Calculated properties

At the transition-state theory on rev-vdW-DF2//r2SCAN+rVV10 level, the reaction O-Mo(NtBu)2(NMe2)* + H2S → O-Mo(NtBu)2(SH)* + HNMe2 (co-reactant's ligand exchange; following O-H* + Mo(NtBu)2(NMe2)2 → O-Mo(NtBu)2(NMe2)* + HNMe2; the grafted Mo is bonded to one O of the surface) on α-cristobalite SiO2(101) with 4.9 single silanols per nm² (1.63 nm² cell) (remark: r2SCAN+rVV10 missed its lab check on barriers; the products lie above the transition state) shows a log10 k (s⁻¹) for barrier crossing starting from an intermediate, 300 °C of 7.3 and a log10 k (s⁻¹) for barrier crossing starting from an intermediate, 400 °C of 8.0.
According to transition-state theory on r2SCAN+rVV10, the reaction SiH4(g) → SiH3* + H* (dissociative adsorption) at the two atoms of one dimer (bare Ge and bare Ge) on Si0.5Ge0.5 (001) 2x1, clean, fully strained to Si, in-plane strain −2.0% (2.36 nm² supercell) (remark: this method missed its lab check on barriers; one random arrangement of the alloy) has a log10 k (s⁻¹) for barrier crossing from the adsorbed state, 800 °C of 9.2.
At the transition-state theory on HSE06-D3(BJ)//r2SCAN+rVV10 level, the reaction H* + H* → H2(g) (recombinative desorption) at the two atoms of one dimer (Si-H and Si-H) on hydrogen-covered silicon (001)-2×1 surface with its in-plane lattice parameter changed by +1.5% (2.44 nm² supercell) (remark: r2SCAN+rVV10 missed its lab check on barriers) shows a log10 of k in 1/s for the activated step at a temperature of 400 °C of -5.9, a log10 of k in 1/s for the activated step at a temperature of 600 °C of -1.4, a log10 of k in 1/s for the activated step at a temperature of 800 °C of 1.3 and a log10 of k in 1/s for the activated step at a temperature of 1000 °C of 3.3.
According to transition-state theory on rev-vdW-DF2//r2SCAN+rVV10, the reaction SiH3* + H* → SiH2* + H2(g) (elimination from an adsorbed fragment; the group's H leaves with the other site's H) at the two atoms of one dimer (Ge-SiH3 and Ge-H) on H-terminated Ge(001)-(2×1) except at the reaction site (2.56 nm² supercell) (remark: not checked against measurements; a spin crossing wasn't calculated) has a log10 of k in 1/s for the activated step at a temperature of 300 °C of -2.4, a log10 of k in 1/s for the activated step at a temperature of 400 °C of 0.3 and a log10 of k in 1/s for the activated step at a temperature of 500 °C of 2.3.